Calculated properties

Compound; Case; Method; Remark; 0 K thermochemical limit for the reaction [eV]
ionizing collision of an electron with a free HfH4 molecule producing HfH3 + H⁺ + 2e; -; r²SCAN-D4//ωB97X-D3(BJ); not checked against measurements; 16.87
gas-phase EI fragmentation MnH(CO)3 + e⁻ → [Mn(CO)3]⁺ + H + 2e⁻; -; PBE0-D3(BJ)//ωB97X-D3(BJ); "not checked against measurements; a ground state's spin is unsure"; 9.07
gas-phase dissociative ionization e⁻ + LaHEt2 → LaHEt + C2H5⁺ + 2 e⁻; -; r²SCAN-D4//ωB97X-D3(BJ); not checked against measurements; 10.75
F⁻ production by DEA to gas-phase MoHF2 with MoHF as the neutral fragment; -; ωB97M-V//ωB97X-D3(BJ); not checked against measurements; 2.04
gas-phase dissociative electron attachment e⁻ + RhCp(PH3) → Rh(PH3)⁻ + Cp; -; ωB97M-V//ωB97X-D3(BJ); "not checked against measurements; a ground state's spin is unsure"; 2.65
gas-phase dissociative electron attachment e⁻ + PH2(SMe) → PH(SMe) + H⁻; -; r²SCAN-D4//ωB97X-D3(BJ); not checked against measurements; 2.29
gas-phase dissociative electron attachment e⁻ + MoCpH(CO) → MoH(CO)⁻ + Cp; -; ωB97M-V//ωB97X-D3(BJ); "not checked against measurements; a ground state's spin is unsure"; 3.05
gas-phase ion-pair formation e⁻ + Hf(CH2tBu)Cl3 → Hf(CH2tBu)Cl2⁺ (rearranged) + Cl⁻ + e⁻; -; B2GP-PLYP-D3(BJ)//ωB97X-D3(BJ); not checked against measurements; 7.97
the gas-phase dissociative electron attachment e⁻ + PHBr → PBr + H⁻; -; r²SCAN-D4//ωB97X-D3(BJ); not checked against measurements; 2.31
gas-phase dissociative ionization e⁻ + SiF2(OEt) → SiF(OEt)⁺ + F + 2 e⁻; -; CCSD(T)//ωB97X-D3(BJ); not checked against measurements; 13.88
gas-phase dissociative ionization e⁻ + PMe2(OSiMe3) → PMe(OSiMe3)⁺ + CH3 + 2 e⁻; -; PBE0-D3(BJ)//ωB97X-D3(BJ); not checked against measurements; 9.85
the gas-phase dissociative ionization e⁻ + GeH3I → GeH3⁺ + I + 2 e⁻; -; ωB97M-V//ωB97X-D3(BJ); not checked against measurements; 10.64
EI fragmentation FeCl2(CO)4 + e⁻ → [CO]⁺ + FeCl2(CO)3 + 2e⁻ (gas phase); -; r²SCAN-D4//ωB97X-D3(BJ); "not checked against measurements; a ground state's spin is unsure"; 15.49
gas-phase dissociative electron attachment e⁻ + HfCp2Br → HfCpBr + Cp⁻; -; PBE0-D3(BJ)//ωB97X-D3(BJ); "not checked against measurements; a ground state's spin is unsure"; 2.85
gas-phase ion-pair formation e⁻ + PH2(NHtBu) → PH2⁻ + NHtBu⁺ (rearranged) + e⁻; -; ωB97M-V//ωB97X-D3(BJ); not checked against measurements; 6.78
the gas-phase dissociative electron attachment e⁻ + GaH(NH2)2 → Ga(NH2)2⁻ + H; -; ωB97M-V//ωB97X-D3(BJ); not checked against measurements; 2.09
the gas-phase dissociative ionization e⁻ + SiF2Cl → SiFCl⁺ + F + 2 e⁻; -; r²SCAN-D4//ωB97X-D3(BJ); not checked against measurements; 14.67
gas-phase dissociative ionization e⁻ + BHEt → BEt⁺ (rearranged) + H + 2 e⁻; -; ωB97M-V//ωB97X-D3(BJ); not checked against measurements; 11.62
dissociative electron attachment to gas-phase Al(allyl) yielding allyl⁻ and Al; -; B2GP-PLYP-D3(BJ)//ωB97X-D3(BJ); not checked against measurements; 2.16
gas-phase dissociative ionization e⁻ + GaMe(iBu) → GaMe + iBu⁺ (rearranged) + 2 e⁻; -; r²SCAN-D4//ωB97X-D3(BJ); not checked against measurements; 7.76
the gas-phase dissociative ionization e⁻ + 4-FC6H4NH2 → C6H6N⁺ (SMILES Nc1cc[c]cc1) + F + 2 e⁻; parent molecule: 4-fluoroaniline; CCSD(T)//ωB97X-D3(BJ); -; 13.09
gas-phase dissociative electron attachment e⁻ + W(NtBu)2(NMe2) → W(NtBu)(NMe2)⁻ + NtBu; -; B2GP-PLYP-D3(BJ)//ωB97X-D3(BJ); "not checked against measurements; a ground state's spin is unsure"; 5.12
reaction WHCl2(g) + e⁻ → WHCl⁺(g) + Cl⁻(g) + e⁻; -; CCSD(T)//ωB97X-D3(BJ); not checked against measurements; 9.13
reaction BH(PH3)(g) + e⁻ → BH⁻(g) + PH3(g); -; CCSD(T)//ωB97X-D3(BJ); not checked against measurements; 0.57